DFT results

With HSE06 on r2SCAN geometries, we obtain for an In atom (bonded to 5 O at 2.04 to 2.25 Å) in InGaZnO4 (amorphous, quench rate = 270 K/ps) (defect-free, melt-quenched sample 3) (remark: such values missed their lab check, which had only other elements; a learned potential made the glass) an indium-115 quadrupolar coupling C_Q of -224 MHz.
With HSE06 on r2SCAN geometries, we obtain for an In atom (bonded to 5 O; 3.64 Å from the defect) at interstitial H (charge +1; as a hydroxyl; nearest metals In at 2.9 Å, In at 2.9 Å, In at 2.9 Å, In at 3.1 Å and In at 3.1 Å) in In2O3 in the amorphous phase (remark: such values missed their lab check, which had only other elements; a learned potential made the glass) an indium-115 quadrupolar coupling C_Q of 108 MHz.